Computed values

orthorhombic MoNi2Pd (Pmmm) by DFT-r2SCAN => magnitude of CQ(Ni) 14.6 MHz, highest Ni NQR frequency 7.31 MHz, main component Vzz of the EFG tensor at Pd 8.04 ×10²¹ V/m², palladium electric field gradient (EFG) asymmetry parameter 0.32, magnitude of CQ(Pd) 128 MHz, highest Pd NQR frequency 37.7 MHz
tetragonal Cs2KCr2Cl7 (I4/mmm) by DFT-HSE06 => theoretical band gap 0.43 eV
tetragonal Ba2MnTaO6 (I4/mmm) by r2SCAN+U => largest sphere-integrated spin magnetic moment 3.34 μ_B
hexagonal Mo4AlGeC2 (P-6m2) by DFT-r2SCAN => plasma frequency 4.68 eV, square root of the mean-square Fermi velocity 4.55 ×10⁵ m/s, product of resistivity and mean free path 11.1 ×10⁻¹⁶ Ω m², smallest intraband plasma frequency 1.95 eV, largest intraband plasma frequency 5.57 eV, ρλ product along the best axis 8.08 ×10⁻¹⁶ Ω m²
MgRhPtGa (F-43m) by DFT-r2SCAN => E_f -0.77 eV per atom
Sc2MgCu2 (P4/mbm) by DFT-r2SCAN => bulk modulus B 79 GPa
C10H8Br2CdN2 (Pban) by DFT-HSE06 => theoretical min. direct gap 3.74 eV, theoretical electronic band gap Eg with SOC included 3.29 eV
rhombohedral Rh10GeAs4 (R-3m) by DFT-r2SCAN => average Bader volume per Rh atom 16.6 Å3, average Bader volume per Ge atom 12.0 Å3, average Bader volume per As atom 13.2 Å3
hexagonal ScPtP (P-62m) by DFT-r2SCAN => plasma frequency 1.57 eV, square root of the mean-square Fermi velocity 3.55 ×10⁵ m/s, product of resistivity and mean free path 74.7 ×10⁻¹⁶ Ω m², smallest intraband plasma frequency 1.35 eV, largest intraband plasma frequency 1.93 eV, ρλ product along the best axis 52.8 ×10⁻¹⁶ Ω m²
Mg4Au2Ge (R-3m) by DFT-r2SCAN => interband ε2 at 0.5 eV 51, interband ε2 at 0.75 eV 58, interband ε2 at 1 eV 52, interband ε2 at 1.25 eV 44, interband ε2 at 1.5 eV 31, interband ε2 at 2 eV 26
cubic Sr2IrNbO6 (Fm-3m) by DFT-r2SCAN => Nb–O nearest-neighbor distance 1.97 angstrom, Ir–O nearest-neighbor distance 2.02 angstrom, Sr–O nearest-neighbor distance 2.82 angstrom
Tl3YU2Te6 (C2/m) by DFT-HSE06 => theoretical min. direct gap 1.41 eV
tetragonal BaCu5AgP2 (P4/mmm) by DFT-r2SCAN => plasma frequency 4.29 eV, square root of the mean-square Fermi velocity 7.58 ×10⁵ m/s, product of resistivity and mean free path 21.2 ×10⁻¹⁶ Ω m², smallest intraband plasma frequency 3.75 eV, largest intraband plasma frequency 4.54 eV, ρλ product along the best axis 19.1 ×10⁻¹⁶ Ω m²
monoclinic SrRh2(SeO3)4 (P2/m) by DFT-r2SCAN => r2SCAN band gap before spin-orbit correction 1.72 eV
cubic ZrIr7 (Fm-3m) by DFT-r2SCAN => bulk modulus B 330 GPa
RbAg2TiF8 (P-1) by DFT-r2SCAN => total magnetic moment per atom 0.08 Bohr magnetons per atom